DFT results

MoSn3S4Te4 (Cm), Bi substituting for Te (4-fold site), 1 in 8 | r2SCAN | substitutional energy: 0.35 eV
Ga₂Se₅ (C2/m, #12) | SCAN+rVV10 | atomic volume: 25.0 A^3/atom
SrTiIr(100) slab (P4/nmm, #129), 4.3 Å thick | PBEsol+DMFT | maximum long-time d-shell magnetic moment in the paramagnetic phase: 0.192 μB | largest unscreened (instantaneous) d-shell local moment: 1.588 μB | quasiparticle mass enhancement: 1.133
Mg2CdHgSe4 (P3m1), Li substituting for Cd, 1 in 4 | r²SCAN+D3(BJ) | substitutional energy: 0.03 eV
Sr2Pt2Al3 (C2/m), (001) surface, 6.5 Å film | r²SCAN+SOC (remark: doubtful) | density of electronic states g(E) within roughly 0.2 eV on either side of the Fermi level: 0.716 states/eV per atom
RuPdO₄, slab model of the (010) surface, ~10 Å slab cut parallel to {110} of the tetragonal parent structure, with N occupying the outermost O sites | r2SCAN | density of electronic states g(E) within roughly 0.2 eV on either side of the Fermi level: 0.422 states/eV per atom
SrLa₂Ni₉ (R3̄m, #166), neutral nickel vacancy defect (site 2 of 3), 36 atoms per supercell | r2SCAN (remark: doubtful: the average over energy may be far from the value at the Fermi level itself, and can even change the other way) | density of electronic states g(E) within roughly 0.4 eV on either side of the Fermi level: 0.788 states/eV per atom
V₃Mo₂Pd(101) slab (P4/mmm, #123), 8.7 Å thick | r2SCAN | mean nearest-neighbour (NN) spacing: 2.543 Å | separation of the film's two opposite outermost atomic planes: 7.568 Å | closest atom–atom distance: 2.370 Å
W3Mo2S5Se5 (Cm) | r²SCAN+D3(BJ)-ATM (remark: doubtful) | conduction-band effective mass: 0.65 mₑ
Ta2CrSe4Te2 (P3m1), Cl substituting for Se (site 4 of 4), 6.25% Cl | r²SCAN+rVV10 | density of electronic states g(E) within roughly 0.4 eV on either side of the Fermi level: 0.463 states/eV per atom | degree of spin polarisation around E_F: 3.60 % | largest single-site spin moment (m_max): 2.987 μB
TiTa₂WN₄(112̄0) slab (P3m1, #156), 4.3 Å thick | r²SCAN+D3(BJ)+SOC (remark: doubtful: it includes the strain energy of another functional's geometry) | E_surf: 3.57 J/m2
Cu₂Al₃ (P3̄m1, #164), iridium incorporated on the copper sublattice, 1 of 12 replaced | HSE12s | density of electronic states g(E) within roughly 0.4 eV on either side of the Fermi level: 0.226 states/eV per atom